tetragonal (P4mm) BaTiO3(001) sandwiched between SrO-terminated SrRuO3(001) electrodes under short-circuit conditions, 17 cation planes thick, ending in TiO2, cubic perovskite SrRuO3 strained to fit the film, abrupt single-domain model, with Al in place of all the outermost cations at its top interface, polarized toward the top interface, reached by spontaneous reversal from the opposite polarity by RPBE on r2SCAN+rVV10 geometries (remark: not checked against measurements; sensitive to spin) -> shift of the top interface's electron barrier from the stoichiometric interface's (with the stoichiometric capacitor polarized the opposite way) 0.16 eV
magnesium oxide, Fe interstitial defect, q = +3, S = 5/2, without phonon–carrier scattering, n_def = 1×10²⁰ cm⁻³ by r2SCAN + T-matrix and Boltzmann transport (remark: this method missed its lab check on dopants that give free carriers; the defect's scattering is probably a little low; leaves out scattering by the defect's spin or reorientation) -> lattice contribution to the thermal conductivity at 200 K 39.3 W/m-K, lattice contribution to the thermal conductivity at 400 K 24.2 W/m-K, lattice contribution to the thermal conductivity at 600 K 17.3 W/m-K
Si3H8(a) → SiH3SiHSiH3(a) + H(a) on Si-terminated NiSi2(111) predosed to a coverage of 8.7 Cl atoms/nm², 1.15 nm² surface supercell by r2SCAN+rVV10//rev-vdW-DF2 (remark: not checked against measurements; the surface itself rearranges) -> reaction energy for separately adsorbed reactants and products 0.86 eV
Si3N4 (amorphous, surface F: 4.3 nm⁻², surface NH: 4.3 nm⁻²), etch step (*N)2(*NH)SiF + HF(g) + H2O(g) → (*N)(*NH)SiF2 + *NH + H2O(g) (HF breaking the Si-N back bond (to *N), with H2O as the proton's relay), at the silicon atom that originally has one 1.59 Å Si-F bond and 1.69, 1.80 and 1.84 Å Si-N bonds, losing the 1.80 Å bond, 1.16 nm² per cell by rev-vdW-DF2//r2SCAN+rVV10 (remark: not checked against measurements; one patch of a glass that a learned potential made; one site of one small amorphous model; the surface is metastable, as it has a lower form) -> simultaneous adsorption energy of both reactant molecules (below zero when bound) -1.15 eV, ΔE on going from isolated reactants to isolated products at the preferred site among those tested -1.93 eV
aluminum nitride, interstitial N adjacent to interstitial N, charge -1, spin 1/2, about C1 symmetry, nucleus: N with 2 N at 1.33 to 1.43 Å and 2 Al at 1.80 to 2.04 Å, part of the defect, 1.33 Å from the atom with the most spin by PBEsol on HSE06 geometries -> isotropic ¹⁴N hfcc 1.70 MHz, dipolar hyperfine coupling T of ¹⁴N (A∥ = A_iso + 2T) 11.6 MHz, ¹⁴N NQCC 3.92 MHz, N↑ − N↓ in the atom's Voronoi cell 0.207 electrons
gaseous AlH, name: aluminium monohydride by binary-encounter-Bethe (BEB) theory on G0W0 levels//ωB97X-D3(BJ) (remark: not checked against measurements) -> Maxwellian EII rate coefficient at kT_e = 2 eV 6.6e-16 m³/s, Maxwellian EII rate coefficient at kT_e = 3 eV 3.5e-15 m³/s, Maxwellian EII rate coefficient at kT_e = 5 eV 1.5e-14 m³/s, Maxwellian EII rate coefficient at kT_e = 10 eV 5.4e-14 m³/s
tetragonal (P42/nmc) HfO2 with Mg on 6.25% of the cation sites and W on 6.25% of the cation sites, stress-free, one quasi-random Hf28Mg2W2O64 cell by LDA (remark: not checked against measurements; the tetragonal cell is distorted, and is tetragonal only on average) -> one third of the trace of the optical dielectric tensor 5.22
intermediate species in the vapor-phase ligand exchange of RhF6 with Al(C2H5)3 producing Rh(C2H5)F5 and Al(C2H5)2F, quartet, whose only reacting bonds are the old Rh-F and the new Al-F, off the path by ωB97X-D3(BJ) -> S − ΣS(free reactants) at 298 K, 1 bar -142.3 J/(mol K), F–Al bond length (additional bond between the reactants) 1.84 Å, MBO(F–Al) for the additional bond between reactants 1 and 2 0.57, Hirshfeld partial charge summed over the first reactant's atoms -0.61 e, net unpaired spin population on the atoms from the first reactant 1.05
an O vacancy with added NH near the interface of SiO2 on relaxed Si0.25Ge0.75(001), 0.0 Å into the amorphous SiO2 from interface 1 by HISS (remark: one site in one model; a metastable level in HSE06; the passivant doesn't stay bonded at the defect; its rebonding leaves an atom further out short of a bond; the same calculation in HSE06 missed its lab check) -> thermodynamic charge transition level ε(-1/-2) referenced to the Si0.25Ge0.75 valence band maximum 0.78 eV
amorphous oxide with a metal composition of In:Ga:Zn = 4:2:3, In atom (bonded to 6 O; 2.85 Å from the defect) at interstitial H (charge +1; as a hydroxyl; nearest metals In at 2.6 Å, In at 2.7 Å, In at 2.8 Å, In at 2.9 Å and Ga at 3.1 Å) by r2SCAN (remark: such values missed their lab check, which had only other elements; a learned potential made the glass) -> C_Q (e²qQ/h) of ¹¹⁵In 139 MHz, electric field gradient asymmetry parameter 0.61
amorphous In-Zn-O with In:Zn = 1:2, Zn atom (bonded to 4 O; 3.14 Å from the defect) at an O vacancy holding one H (charge +1; as H on metal; the missing O was bonded to 3 Zn; nearest metals Zn at 1.7 Å, Zn at 1.8 Å, Zn at 2.7 Å, Zn at 2.9 Å and Zn at 3.2 Å) by r2SCAN (remark: such values missed their lab check; a learned potential made the glass) -> ⁶⁷Zn quadrupole coupling C_Q (eQV_zz/h) 27.5 MHz, electric field gradient asymmetry parameter 0.43
vacant O site near the boundary between non-crystalline La2O3 and non-crystalline SiO2, d = 3.1 Å from interface 1 into a-La2O3, local coordination 4 × La by HISS (remark: one site in one model; shallow levels aren't counted; a charge may be bound only by the small cell; a lower structure may be missing) -> stable charge state at the a-La2O3 VBM 2 e, charge state of lowest formation energy at the conduction band minimum of amorphous La2O3 -1 e
bare m-HfO2(-111) surface, surface O atom (bonded to 2 Hf, and to Ta of the adsorbate; 0.2 Å above the adsorbate-free surface's top heavy atom) beside the adsorbed product of the step Ta(NMe2)5 → Ta(NMe2)4* + NMe2*, coverage 0.76 × 10¹⁴ cm⁻² by r2SCAN ΔSCF on r2SCAN+rVV10 geometries (remark: its lab check passed, but had no case like this; the product may have lower forms) -> O 1s BE (vs. E_vac of the adsorbate-free surface, one-point calibration to experiment) 535.48 eV, O 1s core-level shift with respect to the substrate line 0.00 eV, O 1s initial-state shift vs. the substrate line 0.16 eV, core-hole screening contribution to the O 1s BE shift relative to the substrate signal -0.16 eV
the gas-phase dissociation Fe(cod) → Fe + cod, cod: 1,5-cyclooctadiene by B2GP-PLYP-D3(BJ)//ωB97X-D3(BJ) (remark: not checked against measurements) -> bond dissociation energy (BDE) at 0 K 0.44 eV
Pd [Fm-3m], in shear on (111) along [-1-12], other stresses relaxed by r2SCAN (remark: a lower, probably false magnetic state was set aside) -> d(Pd–Pd) (most elongated Pd–Pd bond, shear strain γ = 0%) 2.765 Å, d(Pd–Pd) (most elongated Pd–Pd bond, shear strain γ = 1.4%) 2.773 Å, d(Pd–Pd) (most elongated Pd–Pd bond, shear strain γ = 3.5%) 2.788 Å, d(Pd–Pd) (most elongated Pd–Pd bond, shear strain γ = 7%) 2.818 Å
monoclinic gallium oxide, O-site C, +4 charged defect at the triply coordinated O position with two Ga neighbors on tetrahedral sites, C shifts off-site during optimization, much like an interstitial next to a vacancy by PBEsol (partly with r2SCAN force constants) + T-matrix (remark: not checked against measurements; the defect's scattering is probably a little low; a charged defect's resonance can depend on the cell's size; rough, as an atom is too loosely held to be harmonic) -> lowest phonon resonance frequency (sharp or broad resonance) in the scattering phase shifts 1.5 THz
amorphous Ga-Zn oxide (Ga:Zn = 5:1), Zn atom (bonded to 4 O at 1.93 to 2.05 Å), defect-free, quenched sample 4 by r2SCAN with semicore states (remark: such values missed their lab check; a learned potential made the glass) -> ⁶⁷Zn quadrupole coupling C_Q (eQV_zz/h) -10.3 MHz
α-alumina [No. 167], Co interstitial defect, charge +2, spin 3/2, about Ci symmetry, nucleus: Co with 6 O at 1.98 to 1.99 Å and 2 Al at 2.25 Å, part of the defect and with the most spin by PBEsol on HSE06 geometries (remark: transition-metal guests' couplings missed their lab check; the orbital term is left out, and may be large) -> ⁵⁹Co Fermi contact coupling constant -135 MHz, anisotropic ⁵⁹Co hyperfine parameter b (A∥ = a + 2b) -45.1 MHz
initially bare Ru(10-10), after adsorbing 1.1 N per nm², 0.92 nm² cell by r2SCAN+rVV10 (remark: from a provisional projection; r2SCAN+rVV10's magnetism here may be an artefact) -> ICOHP_avg,before of retained Ru–Ru back bonds for surface Ru that ends up bonded to 1 added N -1.61 eV, post-modification mean ICOHP of surviving Ru-Ru back bonds at surface Ru bonded to 1 added N -1.39 eV
silver [No. 225], In-Ni pair (In on Ag's site and Ni on Ag's site), supercell with 108 lattice sites by RPBE on rescaled r2SCAN geometries (remark: the same calculation in r2SCAN missed its lab check on indium's pairs in Cu and Ag) -> E_bind for the most energetically favourable geometry found (positive if bound) 0.080 eV
clean Cu2O(111) slab, surface Cu atom (bonded to O, and to Cl of the adsorbate; 0.6 Å below the adsorbate-free surface's top heavy atom) beside reacted SiH2Cl2 (split into ClH2Si (on Cu and O) and Cl (on Cu)), coverage 0.81 × 10¹⁴ cm⁻² by HSE06 ΔSCF on r2SCAN+rVV10 geometries (remark: its lab check passed, but had no case like this; another termination may be more stable; the surface is metastable, as it has a lower form; includes a rearrangement of the slab; other products may be lower; less sure for a transition metal in a compound) -> Cu 2p3/2 core-level shift with respect to the substrate line 0.39 eV
bare bixbyite-type Y2O3(111), reaction Y* + GeCl4(g) → [1 Ge in Y's place, with 1 Cl adsorbed]* + YCl3(g) at a top Y atom (originally bonded to 5 O), surface unit cell of 1.94 nm² by ωB97M-V//r2SCAN+rVV10 (remark: not checked against measurements) -> conversion reaction energy -0.79 eV
gallium nitride, Ga-site Au, charge 0, spin 1, about Cs symmetry, nucleus: Ga with 4 N at 1.94 to 1.95 Å, 3.24 Å from the atom with the most spin, mean of 2 alike by PBEsol on HSE06 geometries (remark: the ground state is unsure) -> C_Q(⁶⁹Ga) 6.65 MHz, N↑ − N↓ in the atom's Voronoi cell 0.002 electrons
4H-silicon carbide, Pt interstitial defect, 4H polytype, charge -2, atom: C with 3 Si at 1.80 to 1.86 Å and 1 Pt at 2.04 Å, 2.0 Å from the defect by r2SCAN -> QTAIM atomic charge of C in the ground state -2.29 e, Bader charge difference Δq of C (defective minus pristine crystal) 0.44 e
niobium diboride [No. 191], Re hopping between interstitial positions by r2SCAN -> Bader atomic charge of rhenium in the transition-state configuration -0.08 e, transition-state rhenium magnetic moment 0 μ_B, relaxation volume at the saddle point 27.6 Å^3, d_min(Re-B) at the TS 1.98 Å
am-InGaZnO4 with a surface OH concentration of 6.9 per nm², C atom (in C8H18N2W; bonded to N and 3 C; one of 2 alike) of the adsorbed product of the step O-H* + O-W(NtBu)2(NMe2)* → (O)2W(NtBu)2* + HNMe2 (earlier: W(NtBu)2(NMe2)2 binds at O-H and loses NMe2 as HNMe2), coverage 0.86 × 10¹⁴ cm⁻² by r2SCAN ΔSCF on r2SCAN+rVV10 geometries (remark: its lab check passed, but had no case like this; one small patch, and a learned potential made the glass; the surface is metastable, as it has a lower form; the product may have lower forms) -> C 1s BE (vs. E_vac of the adsorbate-free surface, one-point calibration to experiment) 290.82 eV
BCl3 adsorbed on fluorinated monoclinic ZrO2(001), with 7.5 bridging F per nm², coverage 0.93 per nm², intact by ωB97M-V//r2SCAN+rVV10 (remark: not checked against measurements; partly dissociated, with a bond stretched by over 18%) -> E_ads (negative for stable adsorption) -1.46 eV
amorphous oxide with a metal composition of In:Ga:Zn = 1:3:6, O atom (bonded to 1 Ga and 2 Zn; 3.11 Å from the defect) at an O vacancy holding two H (charge +2; as one H on metal and a hydroxyl; the missing O was bonded to 1 Ga and 3 Zn; nearest metals Ga at 1.6 Å, Zn at 2.1 Å, Zn at 2.1 Å, Zn at 2.6 Å and In at 3.4 Å) by LAK on r2SCAN geometries (remark: such values missed their lab check; a learned potential made the glass; the sign means little, as η is near 1) -> ¹⁷O quadrupole coupling constant (C_Q) 5.06 MHz
initially clean Nb(110) after adsorption of 4.3 I atoms per nm², reaction 1/2 I2(g) → I(surface), surface unit cell of 0.92 nm² by rev-vdW-DF2//r2SCAN+rVV10 (remark: r2SCAN+rVV10 missed its lab check) -> cumulative average reaction energy up to this coverage, starting from zero -2.87 eV, mean energy change of the reaction on going from 3.3 nm⁻² to this coverage -2.73 eV
aqueous OH⁻ attack on the Sn-O bond joining Sn(CH3)2(OH) and OSn(OH)2CH3 in a tin-oxo resist cluster model, hydrolysis in 1 M etchant with 3 extra explicit solvent waters by r2SCAN-D4/SMD//B3LYP-D4 (remark: this method missed its lab check; the change with temperature is unreliable; rough, as its top isn't a saddle; the metal has fewer neighbors than in many solids, so may react far more easily than its film; the metal may hold too few waters; ωB97M-V's barriers on metals are below measured ones; forms with a further bridge, which can be much lower, were left out) -> log10 of the pseudo-first-order Eyring rate constant per bond in s⁻¹ at 80 °C and 1 mol/L etchant 10.6
inward H diffusion step at the RhAl(110) surface terminated by Al and Rh, adsorbed hydrogen at 10.6 atoms per nm² (8 per cell), only the most loosely bound atom below the surface, moving from its most favorable site at most 2.15 Å deep to the most favorable one between 2.15 and 4.3 Å deep by rev-vdW-DF2 (remark: not checked against measurements; not the effective barrier, as the route passes a lower minimum that would trap the atom) -> transition-state energy relative to the initial state, excluding zero-point energy 0.50 eV
amorphous In-Zn-O with In:Zn = 5:1, In atom (bonded to 5 O; 3.89 Å from the defect) at an O vacancy (charge +2; the missing O was bonded to 2 In and 1 Zn; nearest metals Zn at 2.3 Å, In at 2.3 Å, In at 2.5 Å, Zn at 3.0 Å and Zn at 3.1 Å) by r2SCAN (remark: not checked against measurements; a learned potential made the glass; without the cell's charged background, about 0.2 eV higher per unit of positive charge; with the core hole its sign may differ) -> initial-state chemical shift of the In 1s binding energy from its mean in the defect-free film 0.67 eV, initial-state In 1s core-level binding energy shift relative to the same atom in the defect-free structure 0.44 eV